Relaxed structures from a DFT study of a free-standing (001) film of 6 cation layers cut from antipolar orthorhombic (Pbca) Hf0.5Zr0.5O2; indexed on a 10.0 × 5.2 × 5.1 Å cell, Hf and Zr in alternate planes, bare, doped with 2 Y for Hf and 1 O vacancy per 53 Å² cell

They can include metastable forms, forms that only their symmetry keeps from distorting, and reference structures, such as a clean host or a free molecule. Many lattices were held, and may come from another functional. Learned potentials proposed many of the starting structures, and made any amorphous part.

A film (10 Hf, 47 O, 2 Y and 12 Zr atoms), relaxed in r2SCAN+rVV10:
71
Lattice="5.238 0 0 0 10.0239 0 0 0 29" pbc="T T F"
O 1.538 5.017 7.009
O 4.226 10.003 7.02
O 1.833 1.891 7.67
O 4.459 3.055 7.755
Zr 2.593 3.655 8.14
Hf 0.008 1.299 8.191
Zr 3.029 8.986 8.216
Hf 0.405 6.034 8.263
O 4.585 7.832 8.746
O 1.963 7.169 8.79
O 3.945 5.23 9.29
O 1.337 9.796 9.304
O 3.866 0.248 9.525
O 1.253 4.739 9.519
O 0.567 2.042 10.185
O 3.16 2.903 10.21
Hf 2.366 1.126 10.742
Zr 4.976 3.811 10.706
Hf 2.498 6.156 10.654
Zr 5.116 8.833 10.671
O 0.682 7.073 11.274
O 3.308 7.908 11.291
O 1.368 4.777 11.949
O 3.884 5.242 11.921
O 3.992 0.215 11.988
O 1.26 9.754 11.965
O 1.95 2.033 12.636
O 4.589 2.904 12.674
Zr 2.76 3.824 13.219
Hf 0.193 6.158 13.173
Zr 2.846 8.832 13.24
Hf 0.176 1.125 13.264
O 1.981 7.077 13.769
O 4.616 7.911 13.856
O 3.963 5.234 14.432
O 3.887 0.234 14.539
O 1.247 4.815 14.465
O 1.366 9.765 14.535
O 0.687 2.086 15.132
O 3.211 2.874 15.132
Hf 2.429 1.08 15.736
Zr 5.03 3.84 15.687
Hf 2.467 6.198 15.67
Zr 5.008 8.873 15.891
O 3.176 8.021 16.25
O 0.695 7.13 16.343
O 3.926 5.32 16.95
O 1.43 4.793 16.992
O 3.855 0.331 17.136
O 1.177 10.022 17.161
O 4.522 2.881 17.436
Hf 0.255 6.136 18.191
Zr 2.943 3.979 18.344
Hf 5.19 1.279 18.52
Zr 2.707 9.031 18.472
O 1.804 2.266 18.578
O 4.455 7.908 18.573
O 1.685 7.355 19.09
O 4.032 5.41 19.494
O 1.401 4.799 19.573
O 3.916 0.175 19.738
O 1.271 0.023 19.829
O 4.139 2.816 19.881
Y 5.237 8.38 20.605
Y 2.464 1.674 20.708
Zr 2.548 6.195 20.932
Zr 5.149 4.277 21.109
O 3.236 7.987 21.303
O 0.627 6.33 21.531
O 0.938 2.74 21.748
O 3.424 4.741 21.991

A film (10 Hf, 47 O, 2 Y and 12 Zr atoms), relaxed in r2SCAN+rVV10:
71
Lattice="5.238 0 0 0 10.0239 0 0 0 29" pbc="T T F"
O 1.501 5.027 7.032
O 4.171 10.007 7.007
O 1.782 1.904 7.666
O 4.411 3.069 7.746
Hf 5.193 1.304 8.181
Zr 2.55 3.656 8.151
Zr 2.976 8.986 8.204
Hf 0.362 6.032 8.286
O 4.537 7.827 8.731
O 1.907 7.169 8.831
O 3.907 5.235 9.334
O 1.282 9.803 9.271
O 3.815 0.246 9.503
O 1.21 4.737 9.552
O 0.517 2.05 10.18
O 3.118 2.907 10.199
Hf 2.322 1.13 10.724
Zr 4.926 3.811 10.729
Hf 2.448 6.131 10.688
Zr 5.073 8.807 10.652
O 0.653 7.07 11.339
O 3.257 7.894 11.267
O 3.939 0.2 11.935
O 1.213 9.758 11.91
O 1.33 4.766 12.015
O 3.838 5.244 11.989
O 1.912 2.04 12.638
O 4.526 2.901 12.648
Hf 0.104 1.113 13.22
Hf 0.175 6.119 13.244
Zr 2.765 8.803 13.185
Zr 2.744 3.807 13.273
O 4.56 7.885 13.771
O 1.927 7.065 13.911
O 1.299 9.772 14.428
O 3.818 0.174 14.45
O 1.216 4.75 14.565
O 3.945 5.228 14.557
O 0.577 2.085 15.072
O 3.259 2.861 15.17
Hf 2.36 1.105 15.697
Zr 5.043 8.773 15.688
Zr 5.012 3.849 15.771
Hf 2.348 6.11 15.873
O 0.525 6.988 16.338
O 3.242 7.867 16.337
O 3.992 0.219 16.985
O 1.257 9.72 16.953
O 1.209 4.7 17.142
O 3.753 5.054 17.161
O 1.794 2.126 17.397
Zr 2.823 8.859 18.218
Hf 0.268 1.007 18.337
O 4.392 2.741 18.499
Zr 2.519 3.709 18.505
Hf 0.048 5.985 18.454
O 1.779 7.113 18.646
O 4.289 7.652 19.095
O 1.344 9.62 19.491
O 3.981 0.221 19.574
O 1.247 4.816 19.742
O 3.868 4.982 19.812
O 1.428 2.143 19.855
Y 2.568 6.611 20.637
Y 5.032 3.319 20.687
Zr 5.124 8.809 20.935
Zr 2.469 0.717 21.098
O 0.579 7.037 21.37
O 3.19 8.69 21.503
O 3.466 2.291 21.705
O 0.752 0.251 21.993

A film (10 Hf, 47 O, 2 Y and 12 Zr atoms), relaxed in r2SCAN+rVV10:
71
Lattice="5.238 0 0 0 10.0239 0 0 0 29" pbc="T T F"
O 1.498 5.017 7.044
O 4.168 9.997 7.015
O 1.778 1.895 7.673
O 4.408 3.059 7.758
Hf 5.191 1.293 8.19
Zr 2.547 3.645 8.162
Zr 2.973 8.976 8.211
Hf 0.358 6.019 8.299
O 4.533 7.815 8.735
O 1.9 7.158 8.846
O 3.903 5.225 9.349
O 1.279 9.793 9.277
O 3.812 0.235 9.51
O 1.206 4.724 9.565
O 0.516 2.04 10.191
O 3.114 2.896 10.209
Hf 2.322 1.118 10.733
Zr 4.92 3.798 10.741
Hf 2.438 6.12 10.702
Zr 5.076 8.789 10.656
O 3.253 7.883 11.271
O 0.646 7.055 11.352
O 3.944 0.185 11.939
O 1.214 9.749 11.915
O 1.32 4.752 12.03
O 3.829 5.234 12.007
O 1.912 2.029 12.658
O 4.522 2.888 12.658
Hf 0.106 1.108 13.225
Zr 2.766 8.787 13.183
Zr 2.738 3.807 13.295
Hf 0.162 6.077 13.271
O 4.55 7.857 13.787
O 1.914 7.052 13.912
O 3.824 0.165 14.44
O 1.305 9.755 14.426
O 1.202 4.727 14.598
O 3.937 5.206 14.589
O 0.576 2.052 15.122
O 3.247 2.853 15.163
Hf 2.385 1.093 15.685
Zr 5.05 8.765 15.679
Hf 2.357 6.117 15.846
Zr 4.982 3.783 15.867
O 3.231 7.89 16.329
O 0.534 7.002 16.381
O 4.008 0.198 16.955
O 1.258 9.745 16.952
O 1.26 4.72 17.156
O 3.75 5.179 17.18
O 1.931 2.098 17.445
O 4.504 2.854 17.927
Zr 2.839 8.909 18.196
Hf 0.266 1.09 18.253
Zr 2.604 3.755 18.438
Hf 0.101 6.03 18.429
O 1.788 7.189 18.671
O 4.304 7.685 19.108
O 4 0.331 19.522
O 1.374 9.697 19.477
O 1.348 4.883 19.742
O 1.283 2.206 19.849
O 3.973 4.95 19.79
Y 2.628 6.653 20.594
Y 5.194 3.503 20.88
Zr 5.172 8.868 20.904
Zr 2.477 0.791 21.016
O 0.634 7.099 21.385
O 3.456 2.452 21.529
O 3.235 8.782 21.461
O 0.804 0.307 21.985

A film (10 Hf, 47 O, 2 Y and 12 Zr atoms), relaxed in r2SCAN+rVV10:
71
Lattice="5.238 0 0 0 10.0239 0 0 0 29.2" pbc="T T F"
O 1.638 5.03 7.039
O 4.301 9.996 7.006
O 1.909 1.897 7.664
O 4.544 3.062 7.718
Zr 2.689 3.646 8.145
Hf 0.083 1.3 8.179
Zr 3.108 8.973 8.199
Hf 0.497 6.016 8.303
O 4.664 7.809 8.731
O 2.031 7.16 8.866
O 1.416 9.791 9.261
O 4.042 5.223 9.353
O 3.951 0.222 9.5
O 1.345 4.716 9.564
O 0.645 2.032 10.18
O 3.261 2.884 10.163
Zr 5.216 8.784 10.642
Hf 2.459 1.12 10.709
Zr 5.052 3.798 10.744
Hf 2.574 6.108 10.713
O 3.413 7.856 11.305
O 0.785 7.063 11.372
O 4.077 0.163 11.929
O 1.36 9.735 11.906
O 1.46 4.754 12.033
O 3.966 5.223 12.013
O 2.052 2.037 12.593
O 4.623 2.871 12.628
Hf 0.252 1.113 13.168
Zr 2.912 8.791 13.189
Zr 2.864 3.804 13.316
Hf 0.292 6.111 13.278
O 2.056 7.076 13.935
O 4.671 7.879 13.912
O 3.904 0.219 14.466
O 1.432 9.757 14.458
O 1.355 4.748 14.563
O 4.095 5.227 14.579
O 0.729 2.106 14.912
O 3.34 2.869 15.28
Hf 2.411 1.134 15.695
Hf 2.547 6.094 15.837
Zr 5.137 8.963 15.778
Zr 5.198 3.749 15.887
O 1.158 7.536 16.571
O 3.826 7.561 16.659
O 1.189 0.082 17.028
O 3.876 0.279 17.018
O 1.177 5.08 16.976
O 3.764 4.96 17.208
O 0.87 2.594 17.406
Zr 5.129 6.332 18.143
Y 2.611 8.751 18.221
Zr 5.215 1.081 18.564
Y 2.079 3.979 18.707
O 1.729 6.846 19.03
O 3.794 2.606 19.067
O 0.196 4.816 19.516
O 4.129 7.456 19.502
O 1.085 9.623 19.609
O 3.769 0.087 19.742
O 1.01 2.193 20.166
Zr 4.512 3.378 20.736
O 2.994 4.81 20.786
Hf 2.457 6.749 20.864
Hf 2.255 0.717 21.111
Zr 5.002 8.775 21.13
O 0.69 7.068 21.631
O 3.074 8.566 21.7
O 3.473 2.088 21.851
O 0.744 0.094 22.194

A film (10 Hf, 47 O, 2 Y and 12 Zr atoms), relaxed in r2SCAN+rVV10:
71
Lattice="5.238 0 0 0 10.0239 0 0 0 29.1" pbc="T T F"
O 1.556 4.958 7.006
O 4.224 9.942 6.989
O 1.838 1.838 7.643
O 4.466 3.001 7.733
Zr 2.604 3.591 8.129
Hf 0.012 1.237 8.162
Zr 3.032 8.922 8.188
Hf 0.418 5.968 8.259
O 4.598 7.764 8.7
O 1.964 7.103 8.802
O 3.962 5.169 9.304
O 1.338 9.739 9.256
O 3.869 0.187 9.487
O 1.267 4.674 9.526
O 0.579 1.987 10.157
O 3.172 2.844 10.192
Zr 5.134 8.736 10.621
Hf 2.375 1.07 10.711
Zr 4.986 3.747 10.704
Hf 2.503 6.063 10.666
O 3.307 7.842 11.21
O 0.702 7.001 11.309
O 4.005 0.133 11.923
O 3.904 5.175 11.95
O 1.261 9.697 11.896
O 1.387 4.689 11.985
O 1.953 1.962 12.644
O 4.594 2.818 12.637
Zr 2.805 8.734 13.123
Hf 0.156 1.047 13.225
Hf 0.239 6.022 13.231
Zr 2.811 3.738 13.252
O 2.03 6.969 13.797
O 4.588 7.797 13.762
O 3.844 0.089 14.433
O 1.364 9.685 14.425
O 1.285 4.635 14.541
O 4.02 5.127 14.496
O 3.264 2.759 15.14
O 0.594 1.919 15.201
Zr 5.067 8.735 15.619
Hf 2.418 1.043 15.725
Hf 2.43 5.981 15.773
Zr 5.05 3.746 15.865
O 0.743 7.043 16.112
O 3.515 7.613 16.724
O 3.965 0.064 16.938
O 3.737 4.978 16.977
O 1.252 9.554 16.974
O 1.216 4.771 17.121
O 2.003 1.84 17.636
O 4.677 2.783 17.816
Zr 0.175 0.992 18.108
Y 5.108 6.338 18.126
Zr 2.81 8.888 18.355
Y 2.648 3.73 18.477
O 1.729 7.239 18.848
O 4.045 0.329 19.536
O 3.854 5.204 19.588
O 1.461 9.961 19.587
O 4.029 7.83 19.784
O 1.233 4.91 20.347
Hf 2.474 6.571 20.692
O 3.397 2.826 20.761
Hf 2.65 0.982 21.029
Zr 5.235 9.233 21.113
Zr 4.671 4.37 21.152
O 1.201 7.737 21.628
O 0.843 0.975 21.783
O 3.683 5.688 22.109
O 3.592 9.713 22.111

A film (10 Hf, 47 O, 2 Y and 12 Zr atoms), relaxed in r2SCAN+rVV10:
71
Lattice="5.238 0 0 0 10.0239 0 0 0 29" pbc="T T F"
O 4.189 0.115 7.005
O 1.527 5.168 7.047
O 1.798 2.036 7.661
O 4.438 3.202 7.737
Hf 5.214 1.436 8.182
Zr 2.576 3.784 8.152
Zr 3.001 9.105 8.191
Hf 0.385 6.151 8.312
O 4.556 7.943 8.717
O 1.923 7.295 8.875
O 1.308 9.924 9.249
O 3.923 5.356 9.35
O 3.843 0.346 9.505
O 1.232 4.846 9.571
O 0.534 2.153 10.186
O 3.146 3.007 10.167
Zr 5.114 8.924 10.631
Hf 2.348 1.239 10.711
Zr 4.933 3.922 10.738
Hf 2.46 6.242 10.72
O 0.652 7.179 11.342
O 3.32 7.985 11.311
O 3.98 0.29 11.949
O 1.257 9.851 11.898
O 1.332 4.861 12.04
O 3.847 5.34 11.99
O 1.951 2.148 12.59
O 4.509 3.004 12.64
Hf 0.157 1.252 13.194
Hf 0.179 6.249 13.248
Zr 2.833 8.911 13.194
Zr 2.737 3.923 13.306
O 1.967 7.174 13.795
O 4.552 7.957 14.031
O 1.342 9.89 14.411
O 3.867 0.305 14.506
O 3.971 5.353 14.513
O 1.265 4.936 14.612
O 0.664 2.277 14.93
O 3.222 2.966 15.245
Hf 2.343 1.195 15.637
Zr 5.015 3.963 15.826
Hf 2.45 6.256 15.804
Zr 5.096 9.062 15.861
O 1.497 7.934 16.349
O 1.029 0.363 16.996
O 3.547 5 17.042
O 4.027 7.595 16.962
O 3.706 0.377 17.087
O 0.944 5.436 17.075
O 0.284 2.89 17.481
Y 2.495 8.85 18.249
Y 1.968 3.901 18.464
Zr 4.79 6.248 18.512
Zr 4.971 1.285 18.629
O 1.004 7.55 19.229
O 3.403 2.49 19.317
O 1.155 0.054 19.464
O 3.453 5.057 19.517
O 3.678 7.529 19.89
O 3.808 0.067 20.023
O 0.768 5.097 19.965
O 0.772 2.494 20.164
Hf 2.273 6.304 20.848
Zr 0.163 8.801 20.83
Hf 2.278 1.251 20.901
Zr 4.358 3.791 20.921
O 0.993 7.356 21.882
O 1.11 0.102 21.979
O 3.467 2.4 21.963
O 3.436 5.22 21.995

A film (10 Hf, 47 O, 2 Y and 12 Zr atoms), relaxed in r2SCAN+rVV10:
71
Lattice="5.238 0 0 0 10.0239 0 0 0 29.4" pbc="T T F"
O 1.541 4.993 7.017
O 4.217 9.981 6.992
O 1.825 1.873 7.658
O 4.456 3.037 7.74
Zr 2.592 3.626 8.138
Hf 5.237 1.273 8.172
Zr 3.022 8.953 8.183
Hf 0.402 5.998 8.272
O 4.582 7.796 8.702
O 1.95 7.135 8.812
O 3.944 5.202 9.318
O 1.328 9.771 9.256
O 3.857 0.211 9.486
O 1.249 4.699 9.535
O 0.561 2.011 10.185
O 3.157 2.872 10.191
Zr 5.129 8.777 10.628
Hf 2.374 1.091 10.714
Zr 4.962 3.776 10.718
Hf 2.481 6.095 10.672
O 3.302 7.862 11.241
O 0.681 7.027 11.296
O 4.003 0.168 11.912
O 1.267 9.726 11.895
O 1.355 4.721 11.993
O 3.869 5.209 11.967
O 1.963 1.997 12.658
O 4.558 2.868 12.651
Hf 0.156 1.102 13.195
Hf 0.196 6.077 13.222
Zr 2.828 8.733 13.152
Zr 2.76 3.797 13.277
O 1.986 7.003 13.803
O 4.628 7.864 13.779
O 3.87 0.171 14.396
O 1.355 9.721 14.406
O 3.971 5.182 14.525
O 1.225 4.746 14.562
O 0.62 2.061 15.161
O 3.201 2.854 15.18
Hf 2.431 1.035 15.586
Zr 5.03 8.865 15.73
Hf 2.43 6.07 15.77
Zr 4.984 3.804 15.884
O 3.322 7.853 16.205
O 0.774 7.196 16.394
O 3.851 0.254 16.928
O 1.204 0.033 16.957
O 1.26 4.735 17.147
O 3.858 5.313 17.083
O 4.399 2.851 17.715
Zr 0.115 6.309 18.232
Zr 5.222 1.11 18.289
Y 2.72 8.738 18.292
Y 2.726 4.101 18.743
O 4.805 8.114 18.742
O 2.014 6.677 18.978
O 1.495 2.303 19.14
O 1.304 9.846 19.529
O 3.916 0.433 19.67
O 4.181 5.448 19.808
Hf 2.316 1.276 20.634
O 1.458 4.687 20.734
O 3.658 2.861 20.875
Zr 5.231 9.016 20.919
Hf 2.506 6.55 21.072
O 3.321 8.387 21.088
Zr 4.816 4.4 21.391
O 0.777 7.342 21.593
O 0.903 0.61 21.87
O 3.656 5.564 22.408

A film (10 Hf, 47 O, 2 Y and 12 Zr atoms), relaxed in r2SCAN+rVV10:
71
Lattice="5.238 0 0 0 10.0239 0 0 0 29.2" pbc="T T F"
O 1.586 4.968 7.026
O 4.26 9.936 7.013
O 1.867 1.837 7.663
O 4.498 2.999 7.719
Zr 2.642 3.591 8.137
Hf 0.042 1.242 8.181
Zr 3.068 8.919 8.211
Hf 0.451 5.967 8.285
O 4.626 7.761 8.748
O 1.998 7.105 8.833
O 3.996 5.168 9.323
O 1.376 9.736 9.277
O 3.911 0.176 9.513
O 1.3 4.671 9.548
O 0.603 1.982 10.177
O 3.215 2.837 10.166
Hf 2.414 1.072 10.717
Zr 5.012 3.749 10.726
Hf 2.534 6.066 10.685
Zr 5.166 8.748 10.661
O 0.743 7.016 11.34
O 3.356 7.818 11.302
O 1.313 9.693 11.922
O 4.025 0.131 11.958
O 1.422 4.719 12.015
O 3.929 5.18 11.971
O 1.999 1.996 12.595
O 4.595 2.832 12.626
Hf 0.219 1.075 13.181
Hf 0.236 6.078 13.242
Zr 2.877 8.738 13.204
Zr 2.829 3.768 13.292
O 4.653 7.863 13.842
O 1.989 7.036 13.954
O 3.867 0.171 14.519
O 1.309 4.702 14.548
O 4.039 5.201 14.521
O 1.405 9.706 14.473
O 0.681 2.023 14.957
O 3.298 2.795 15.207
Hf 2.382 1.082 15.72
Zr 5.141 3.712 15.832
Hf 2.444 6.06 15.82
Zr 5.093 8.989 15.801
O 3.71 7.602 16.453
O 1.074 7.531 16.67
O 1.088 0.08 17.02
O 3.701 4.783 17.005
O 1.038 5.102 16.972
O 3.768 0.314 17.181
O 0.775 2.687 17.492
Zr 4.883 6.356 17.889
Y 2.479 8.674 18.316
Zr 5.166 1.212 18.585
O 2.816 6.402 18.621
Y 2.073 4.214 18.794
O 4.725 7.967 19.193
O 3.704 2.679 19.345
O 1.434 0.236 19.494
O 0.048 5.295 19.614
O 4.114 0.255 20.239
O 1.079 2.677 20.273
O 2.042 7.993 20.529
Hf 3.529 6.737 20.596
Zr 4.614 3.638 20.9
O 2.96 4.867 20.926
Hf 2.526 1.337 20.991
Zr 0.389 9.028 21.088
O 4.666 7.556 21.973
O 3.735 2.435 22.121
O 1.41 0.291 22.187

A film (10 Hf, 47 O, 2 Y and 12 Zr atoms), relaxed in r2SCAN+rVV10:
71
Lattice="5.238 0 0 0 10.0239 0 0 0 29.4" pbc="T T F"
O 1.506 4.984 7.036
O 4.163 9.966 6.984
O 1.781 1.868 7.709
O 4.411 3.031 7.706
Hf 5.172 1.262 8.171
Zr 2.566 3.623 8.152
Zr 2.955 8.949 8.176
Hf 0.36 5.977 8.29
O 4.518 7.773 8.701
O 1.888 7.128 8.834
O 1.256 9.76 9.233
O 3.911 5.192 9.348
O 3.792 0.204 9.464
O 1.211 4.685 9.566
O 0.485 2 10.201
O 3.138 2.873 10.189
Zr 5.065 8.708 10.604
Hf 2.308 1.114 10.68
Hf 2.444 6.085 10.699
Zr 4.937 3.788 10.769
O 3.227 7.862 11.242
O 0.646 7.018 11.337
O 3.928 0.16 11.854
O 1.209 9.705 11.86
O 3.838 5.202 12.01
O 1.335 4.759 12.056
O 1.895 2.055 12.609
O 4.564 2.867 12.696
Hf 0.091 1.03 13.048
Zr 2.778 8.806 13.184
Zr 2.761 3.807 13.349
Hf 0.176 6.054 13.308
O 4.461 7.813 13.664
O 1.746 7.25 14.087
O 1.381 0.027 14.403
O 3.941 0.191 14.375
O 1.286 4.741 14.641
O 3.927 5.29 14.592
O 3.278 2.794 15.136
Y 5.229 8.695 15.651
Zr 2.588 1.029 15.775
Zr 2.457 6.091 15.973
Y 5.001 3.874 16.101
O 0.952 2.088 16.46
O 3.249 7.862 16.462
O 0.664 6.875 16.637
O 4.044 0.196 17.022
O 1.444 9.771 17.088
O 3.851 5.299 17.398
O 1.389 4.689 17.55
O 4.104 2.75 18.049
Hf 0.233 1.154 18.167
Zr 2.918 8.862 18.315
Hf 0.236 6.214 18.529
Zr 2.765 3.991 18.846
O 4.687 7.989 19.037
O 2.044 7.154 19.069
O 1.503 2.361 19.37
O 1.418 9.842 19.511
O 4.022 0.424 19.632
O 3.943 5.426 19.888
O 1.247 5.008 20.338
Hf 2.423 1.185 20.705
Zr 5.231 9.061 20.926
O 3.576 2.946 21.013
Hf 2.519 6.773 21.076
Zr 4.755 4.489 21.435
O 3.291 8.618 21.374
O 0.734 7.349 21.656
O 0.933 0.603 21.878
O 3.548 5.612 22.416
